First-principles data

Within hybrid DFT (HSE06), CuGaAsCl (I212121) (remark: doubtful: the step to a band edge, which was taken from another method's bands, may not hold here) is found to have a computed bandgap energy of 1.24 eV.
Within DFT (PBEsol), MgCdSe2 (I-42d) is found to have a computed bandgap energy of 1.47 eV.
Within HSE06@PBE, HfGeSiO6 (P2) is found to have a computed bandgap energy of 6.01 eV.
Pt2NiAg2Cu7 (Pmmm, orthorhombic) ((001)-plane biaxial strain: -3.6%) was studied in DFT (r2SCAN), where its computed bandgap energy equals 0.00 eV.
Cu2O (red copper oxide) (Pn-3m, cubic) (applied [001]–[110] shear of +6.75%) was studied in HSE06+D3(BJ), where its computed bandgap energy equals 2.04 eV. When unstrained Cu2O (cuprite, Pn-3m) is measured, the band gap is 2.17 eV.
Within DFT (PBE), Ga3N2As (I-4m2, tetragonal) ((100)-plane biaxial strain: -4.5%) is found to have a computed bandgap energy of 0.00 eV.
AgBr (silver monobromide) (Fm-3m, cubic) (lattice parameters set to AgCl values) was studied in GW (G0W0@PBE), where its computed bandgap energy equals 1.72 eV. In the lab, unstrained AgBr (Fm-3m) shows a band gap of 2.68 eV.
CdHgS2 (P-4m2, tetragonal) was studied in LDA (VWN) (remark: doubtful: the gap is so narrow that the bands may be crossed or inverted), where its computed bandgap energy equals 0.06 eV.
Within LAK, a free-standing 2D crystal of Sb2STe2 (ε_biax = +0.75% in plane) is found to have a computed bandgap energy of 0.95 eV.
Within PW91, HfV2TiSi8 (Cm, monoclinic) ((001)-plane biaxial strain: +1%) is found to have a computed bandgap energy of 0.00 eV.
Within mBJ, Ge3Si3N8 (Imm2, orthorhombic) ((001)-plane biaxial strain: +3%) is found to have a computed bandgap energy of 3.21 eV.
MgSiP2 (magnesium silicon diphosphide) (P3m1, trigonal) (lattice parameters set to MgSiAs2 values) was studied in DFT (LDA), where its computed bandgap energy equals 0.00 eV. In experiments on unstrained MgSiP2 (chalcopyrite, I-42d), the band gap is 2.03 eV (298 K, pseudodirect, E perpendicular to c, photoconductivity).
GeHf5N8 (R-3m, rhombohedral) was studied in PBE0@PBE, where its computed bandgap energy equals 2.40 eV.
InAlO3 (Cm, monoclinic) ((001)-plane biaxial strain: -3%) was studied in DFT (PBEsol), where its computed bandgap energy equals 1.85 eV.
cubic K2SnBr6 (Fm-3m) (+0.8% biaxial strain in the (001) plane) was studied in PBE0@PBE, where its computed bandgap energy equals 2.99 eV.
Within HSE06@PBE, PbSrHf2O6 (P4/mmm, tetragonal) (lattice parameters set to BaSrHf2O6 values) is found to have a computed bandgap energy of 4.52 eV.